DFT results

Calculations on the reactant complex of the gas-phase abstraction MoH2Cp2 + O → MoHCp2 + OH (triplet state) with ωB97X-D3(BJ) yield a d(Mo–H) for the bond broken by the reaction of 1.68 Å, a bond order (Mayer) of the Mo–H bond broken on going from reactants to products of 0.79, an O-H bond distance (bond that forms during the reaction) of 1.93 Å and an O-H Mayer bond order (bond formed by the reaction) of 0.07. With ωB97M-V/SMD//B3LYP-D4, we obtain for the aqueous cleavage of the B-O bond of B(OH)2-OSi(OH)3 (a cluster model of borosilicate glass) by H2O2 (keeping its O-O bond) (3 further explicit waters, etchant at 1 mol/L, associative path) (remark: this method missed its lab check; in ωB97M-V/SMD it lies below a neighboring minimum, so is no barrier from that side) a Gibbs free energy difference ΔG at 25 °C of transition state 1 (B-O formation accompanied by H transfer) with respect to the sum of the isolated reactants of 47.1 kJ mol⁻¹. Calculations on the HF + SiH₂(NH₂)(NHSiH₃) reaction yielding SiH₂F(NH₂) + SiH₃(NH₂) in water (1 M in pure H2O, no dissociation, no explicit solvent waters) with ωB97M-V/SMD//B3LYP-D4 (remark: checked against only a few measurements; the continuum hydrates HF too weakly) yield a Gibbs free energy of reaction at 25 °C of -79.4 kJ mol⁻¹ and a change in electronic energy on reaction of -75.1 kJ mol⁻¹. With r²SCAN-D4//PBE0-D3(BJ), we obtain for the gas-phase reaction Hdmap → CH3NCH2CH(CH3)OH + CH3 (Hdmap: 1-dimethylamino-2-propanol) (remark: not checked against measurements) an enthalpy of reaction at 298 K of 285.9 kJ mol⁻¹. Calculations on the aqueous cleavage of the In-O bond of In(OH)2(H2O)-OZn(OH)(H2O)2 (a cluster model of an oxide of In, Ga, Zn or Sn, such as IGZO or ITO) by H2O2 (keeping its O-O bond) (3 additional explicit waters, etchant concentration 1 mol/L, via initial coordination of the entering group to the metal) with ωB97M-V/C-PCM//B3LYP-D4 (remark: this method missed its lab check; the metal has fewer neighbors than in many solids, so may react far more easily than its film; the metal may hold too few waters; ωB97M-V's barriers on metals are below measured ones; forms with a further bridge, which can be much lower, were left out) yield a Gibbs free energy of activation ΔG‡ at 25 °C for the greatest climb from the reactants or any previously reached minimum of 51.6 kJ mol⁻¹ and a log10 of the Eyring rate constant per bond (s⁻¹) at 25 °C and 1 M etchant of 3.8. With RPBE, we obtain for RhPb [P6/mmm] (remark: not checked against measurements; the phonons aren't converged; the lattice has imaginary phonons at 295 K in one or more functionals) a (ρ₀λ)_a, constant mean free path of 49.4 ×10⁻¹⁶ Ω m², a ρ₀λ product along c (constant mean free path approximation) of 6.82 ×10⁻¹⁶ Ω m² and a product of bulk resistivity and electron mean free path, averaged over current directions, with constant mean free path of 16.0 ×10⁻¹⁶ Ω m². With r²SCAN+rVV10, we obtain for pyridine adsorbed on chlorinated rutile TiO2(110), with 2.6 terminal Cl and 2.6 bridging Cl per nm² (coverage 0.87 per nm², intact) (remark: not checked against measurements; depends on the slab's thickness) an adsorption energy (negative if bound) of -1.57 eV. With GGA-PBEsol, we obtain for Ir-site Sb impurity at the 60° dislocation (b = 1/2⟨110⟩) in iridium [Fm3̄m, No. 225] (b = 1/2⟨110⟩, line direction ⟨110⟩, slip plane (111), defect spacing of 8.1 Å along the line) a bulk value of the shortest Sb bond length of 2.72 Å and a Löwdin charge of Sb in the bulk of 0.18 e. Calculations on Ti/C co-substituted zinc-blende Al₀.₆₇Sc₀.₃₃N with cation-site Ti and anion-site C fractions of 2.08% and 2.08% respectively (no applied stress, one SQS realization with cell contents Al₃₁Sc₁₆TiCN₄₇) with HSE06 on r²SCAN+rVV10 geometries (remark: not checked against measurements) yield an energy relative to the wurtzite phase of 110.6 meV per formula unit. With r²SCAN molecular dynamics, we obtain for a recoiling O atom in HfO2 (monoclinic baddeleyite structure, axes a < b < c, β = 99°, bonded to 3 Hf, 192-atom cell at 0 K, kicked along [-1 -0.35 0.36], 68° from pointing at a bonded neighbour, on a line that passes 0.8 Å from the Hf atom 3.5 Å ahead) a max. KE of any other atom (E_PKA = 11.9 eV) of 0.7 eV, a max. KE of any other atom (E_PKA = 14.3 eV) of 1.1 eV, a max. KE of any other atom (E_PKA = 17.2 eV) of 1.5 eV, a max. KE of any other atom (E_PKA = 20.6 eV) of 2.0 eV, a max. KE of any other atom (E_PKA = 24.8 eV) of 2.4 eV and a max. KE of any other atom (E_PKA = 29.7 eV) of 3.4 eV. Calculations on a coherent epitaxial Mg layer on clean TaC(100) (2 ML) with r²SCAN+rVV10 yield an electron work function of 3.62 eV, a shortest interfacial bond length to substrate C of 2.22 Å and a magnitude of the topmost atomic layer's Hirshfeld magnetic moment per atom (spin only) of 0.00 Bohr magnetons. With rev-vdW-DF2 with HSE06 band edges, we obtain for Mn on Si's site in 4H-SiC [P63mc] (on the 2a site with 4 C neighbours at a mean 1.88 Å, with the pure elements as reservoirs) (remark: not checked against measurements) a formation energy with the Fermi level at midgap of 3.03 eV and a thermodynamically stable charge state at E_F = E_VBM + E_g/2 of 1 e.